Computed values

Formula	Symmetry	System	Method	Remark	Result
ordered Cd0.1Zn0.9	Amm2, no. 38	+1.5% biaxial strain in the (001) plane	DFT-PBEsol	doubtful	energy relative to the unstrained cell 2.089 meV/atom
beta-Si3N4	P63/m	+0.5% biaxial strain in the (0001) plane	DFT-PBE	-	energy relative to the unstrained cell 0.924 meV/atom; mean in-plane stress, positive in tension 2.758 GPa
InCu2ScO4	P2/m, no. 10	-0.5% biaxial strain in the (001) plane	revPBE	-	energy relative to the unstrained cell 0.407 meV/atom; mean in-plane stress, positive in tension -0.927 GPa
ReLa3O8	Cmcm, no. 63	-0.5% uniaxial strain along [100]	DFT-PBEsol	-	energy relative to the unstrained cell 0.165 meV/atom; uniaxial stress, positive in tension -0.687 GPa
2H-barium manganite	P63/mmc, no. 194	-1.5% biaxial strain in the (0001) plane	MACE-MPA-0 (machine-learned potential)	-	energy relative to the unstrained cell 4.466 meV/atom; mean in-plane stress, positive in tension -3.433 GPa
Li2TaNbO6	C2/m	+2.4% uniaxial strain along [100], other dimensions held	DFT-PBEsol	-	energy relative to the unstrained cell 3.730 meV/atom; uniaxial stress, positive in tension 4.573 GPa
cubic perovskite HgCsF3	-	+2% biaxial strain in the (001) plane, other dimensions held	DFT-PBE	-	energy relative to the unstrained cell 5.247 meV/atom; mean in-plane stress, positive in tension 1.982 GPa
ordered Ge0.1Si0.9	I-4, no. 82	-0.8% biaxial strain in the (001) plane	DFT-PBEsol	-	energy relative to the unstrained cell 1.335 meV/atom; mean in-plane stress, positive in tension -1.358 GPa
BiSbSeTe2	P21/m	+0.8% biaxial strain in the (010) plane	PBE+D3(BJ)	-	energy relative to the unstrained cell 0.847 meV/atom; mean in-plane stress, positive in tension 0.538 GPa
Al2PAs	P3m1	+1.5% biaxial strain in the (0001) plane	DFT (r2SCAN)	-	energy relative to the unstrained cell 5.539 meV/atom; mean in-plane stress, positive in tension 2.670 GPa
Ta6CN2	P312, no. 149	+1.6% biaxial strain in the (10-10) plane	PET-OMAD-S (machine-learned potential)	-	energy relative to the unstrained cell 9.694 meV/atom; mean in-plane stress, positive in tension 7.030 GPa
In2Zn3S6	P3m1, no. 156	+0.75% uniaxial strain along [1-100]	PET-OMat-S+D3(BJ) (machine-learned potential)	-	energy relative to the unstrained cell 0.283 meV/atom; uniaxial stress, positive in tension 0.567 GPa
ordered Cd0.25Zn0.75O	Pm, no. 6	+3% biaxial strain in the (001) plane, other dimensions held	BLYP	-	energy relative to the unstrained cell 17.41 meV/atom; mean in-plane stress, positive in tension 6.325 GPa
BaSrZr2O6	Imm2	-1.2% uniaxial strain along [001]	DFT-PBE	-	energy relative to the unstrained cell 1.528 meV/atom; uniaxial stress, positive in tension -2.701 GPa
AlIn2GaN4	Cm	+0.75% shear strain between [010] and [100]	GFN1-xTB (tight binding)	-	energy relative to the unstrained cell 0.082 meV/atom; shear stress 0.238 GPa
ordered CeTe0.5S0.5	P4/mmm, no. 123	+0.5% biaxial strain in the (100) plane	PET-OMat-S (machine-learned potential)	-	energy relative to the unstrained cell 0.421 meV/atom; mean in-plane stress, positive in tension 0.461 GPa